First-principles data

[HSEsol] VPd2NiGe2 (space group P21/m), (100) slab, film thickness 6.2 Å: density of states within about 0.2 eV of the Fermi level = 0.484 states/eV per atom
[r2SCAN] CePtSi (space group I41md), (100) slab, film thickness 8.1 Å: density of states within about 0.2 eV of the Fermi level = 2.102 states/eV per atom
[HSE06] In5N2P2Sb (space group I-4m2) (remark: doubtful): density of states within about 0.2 eV of the Fermi level = 0.172 states/eV per atom
[PBEsol] TaNbWMo, slab cut parallel to the (110) plane, t ≈ 9 Å, outermost Mo atoms replaced with Cu: density of states within about 0.2 eV of the Fermi level = 0.831 states/eV per atom
[HISS] ScPdP (space group P-62m), (10-10) slab, film thickness 22.6 Å: density of states within about 0.2 eV of the Fermi level = 0.188 states/eV per atom
[WC] NbNi2Al3 (space group P4/mmm): density of states within about 0.2 eV of the Fermi level = 0.403 states/eV per atom, shear modulus (Hill average) = 81.01 GPa, Young's modulus (Hill average) = 208.6 GPa, elastic constant C11 = 249.0 GPa, elastic constant C12 = 109.2 GPa, elastic constant C13 = 136.6 GPa
[HSE06] Ba3Al2Sn2 (space group Immm), (100) slab, film thickness 9.1 Å: density of states within about 0.2 eV of the Fermi level = 0.642 states/eV per atom
[HSE06] Hf2VCN2 (space group P3m1), (11-20) surface, 7.9 Å film: density of states within about 0.2 eV of the Fermi level = 0.234 states/eV per atom
[PBEsol] alpha-CeC2, (110) slab, film thickness 13.1 Å (remark: doubtful: the average over energy may be far from the value at the Fermi level itself, and can even change the other way): density of states within about 0.2 eV of the Fermi level = 1.694 states/eV per atom
[r2SCAN+D3(BJ)] HfZrGe2 (space group Pmc21): density of states within about 0.2 eV of the Fermi level = 0.191 states/eV per atom
[PBEsol] Fe4CoAl2 (space group R-3m), (0001) slab, film thickness 5.8 Å: density of states within about 0.2 eV of the Fermi level = 0.892 states/eV per atom, spin polarisation near the Fermi level = -24.44 %, largest spin moment on one atom = 2.614 μB
[MS1] LaYGeSe (space group R3m), (11-20) surface, 8.4 Å film: density of states within about 0.2 eV of the Fermi level = 0.429 states/eV per atom
[SOGGA] MoAl (space group P4/nmm), (100) slab, film thickness 9.6 Å: density of states within about 0.2 eV of the Fermi level = 0.798 states/eV per atom
[optPBE-vdW] Ti3Se4 (space group C2/m): density of states within about 0.2 eV of the Fermi level = 0.944 states/eV per atom
[PBEsol] CoCu3 (space group C2/m): density of states within about 0.2 eV of the Fermi level = 0.843 states/eV per atom, mean Fermi velocity = 2.951 10⁵ m/s, spin polarisation near the Fermi level = -57.18 %, shear modulus (Hill average) = 70.72 GPa, Young's modulus (Hill average) = 187.9 GPa, largest spin moment on one atom = 1.418 μB
[r2SCAN] CrNi4 (space group I4/m), (100) slab, film thickness 8.3 Å (remark: doubtful): density of states within about 0.2 eV of the Fermi level = 1.327 states/eV per atom
[HSE06] Au2CuSn3 (space group P6322), (11-20) slab, film thickness 7.4 Å (remark: doubtful): density of states within about 0.2 eV of the Fermi level = 0.482 states/eV per atom
[PBEsol] Zr6ZnSb2 (space group P-62m), (10-10) slab, film thickness 6.6 Å: density of states within about 0.2 eV of the Fermi level = 1.563 states/eV per atom
[r2SCAN+rVV10] YSc2Cu (space group Cmcm), (110) slab, film thickness 4.2 Å: density of states within about 0.2 eV of the Fermi level = 1.521 states/eV per atom
[r2SCAN+rVV10] Hf4FeSi (space group P4/mcc), (101) slab, film thickness 6.1 Å: density of states within about 0.2 eV of the Fermi level = 1.022 states/eV per atom
[BLYP] MnFe2Ni3 (space group Amm2), (110) slab, film thickness 3.7 Å: density of states within about 0.2 eV of the Fermi level = 1.057 states/eV per atom, spin polarisation near the Fermi level = -72.60 %, largest spin moment on one atom = 3.810 μB
[r2SCAN+rVV10] Sc2Ag2C (space group R-3m), (11-20) slab, film thickness 9.7 Å: density of states within about 0.2 eV of the Fermi level = 0.471 states/eV per atom
[r2SCAN+SOC] Zr4RhGe (space group I422): density of states within about 0.2 eV of the Fermi level = 0.919 states/eV per atom
[PBEsol] Zr3CP (space group Cmcm), (100) slab, film thickness 6.9 Å: density of states within about 0.2 eV of the Fermi level = 0.833 states/eV per atom
[r2SCAN] Ta4W5 (space group P-3m1), (10-10) surface, 7.8 Å film: density of states within about 0.2 eV of the Fermi level = 0.921 states/eV per atom
[PBEsol] Pt2B, slab cut parallel to the (10-11) plane, ~10 Å thick: density of states within about 0.2 eV of the Fermi level = 0.347 states/eV per atom
[rev-vdW-DF2] TiW2 (space group I4/mmm), (100) surface, 11.0 Å film: density of states within about 0.2 eV of the Fermi level = 1.021 states/eV per atom
[PBEsol] NbW4 (space group C2/m), (110) surface, 8.5 Å film: density of states within about 0.2 eV of the Fermi level = 0.803 states/eV per atom
[BEEF-vdW] Fe2Si (space group P4/mmm), (101) slab, film thickness 10.5 Å: density of states within about 0.2 eV of the Fermi level = 0.709 states/eV per atom, spin polarisation near the Fermi level = -12.49 %, largest spin moment on one atom = 2.637 μB
[r2SCAN+SOC] MgPtCuIn (space group F-43m), (110) slab, film thickness 9.0 Å (remark: doubtful): density of states within about 0.2 eV of the Fermi level = 0.276 states/eV per atom
[HSE06] Sc5CO5 (space group C2/m), (100) slab, film thickness 9.4 Å: density of states within about 0.2 eV of the Fermi level = 0.417 states/eV per atom
[rev-vdW-DF2] CuPd6AuSn4 (space group P-3m1), (10-10) slab, film thickness 11.7 Å: density of states within about 0.2 eV of the Fermi level = 0.433 states/eV per atom